Simulation summary

When rock-salt BaO [Fm-3m] is calculated with LDA, the atomic volume is 20.1 Å3/atom.
When a TaBa$_2$Li$_3$N$_4$(001) slab [C2/c] (19.2 Å thin film) is calculated with PBEsol, the conduction band minimum below the vacuum level is 1.35 eV.
When Pd$_3$Au$_4$Mn$_2$ [C2/m] is calculated with AM05 (remark: not the ground state; doubtful: it includes the strain energy of another functional's geometry), the heat of formation is -0.13 eV per atom.
We ran r2SCAN+rVV10 on a RuNiLaBaO$_6$(100) slab [I$\bar{4}$] (5.5 Å thin film) (remark: doubtful: the run may have ended in a false, metastable or unconverged electronic or spin state) and found that its total magnetic moment per atom is 0.30 μB/atom.